First-principles data

AuCoO2 (R-3m), (11-20) surface, 12.9 Å film by HSE06 -> net magnetic moment μ 0.22 μB/atom
CrCo2Ge Heusler alloy by BEEF-vdW -> net magnetic moment μ 1.00 μB/atom
CoCr2Te4 (C2/m), (001) surface, 11.6 Å film by r2SCAN -> net magnetic moment μ 1.07 μB/atom
Fe9S8 (Fm-3m) by PBEsol (remark: doubtful) -> net magnetic moment μ 0.48 μB/atom
tetragonal FeRh5Ga4 (P4/mmm) by r2SCAN+rVV10 -> net magnetic moment μ 0.43 μB/atom
tetragonal Co2PdCuO (P4/mmm) by PBEsol+SOC -> net magnetic moment μ 0.56 μB/atom
hexagonal La2CrAl3 (P63/mmc), (10-10) surface, 9.9 Å slab by r2SCAN -> net magnetic moment μ 0.54 μB/atom
Hf3Ru2Pd, (101) film, around 12 Å thick, {310} surface in the parent cubic setting, substitutional Fe on the outermost Ru sites by r2SCAN -> net magnetic moment μ 0.21 μB/atom
SrV3O8 (C2/m), (100) surface, 8.6 Å film by r2SCAN -> net magnetic moment μ 0.08 μB/atom
trigonal FeCo4Ni (P3m1) by HSE06 (remark: doubtful: the run may have ended in a false, metastable or unconverged electronic or spin state) -> net magnetic moment μ 1.88 μB/atom
cubic Cs2CrF6 (Fm-3m), (110) surface, 6.3 Å slab by PBEsol -> net magnetic moment μ 0.22 μB/atom
monoclinic Fe2P2O7 (C2/m), (010) surface, 12.0 Å slab by r2SCAN -> net magnetic moment μ 0.73 μB/atom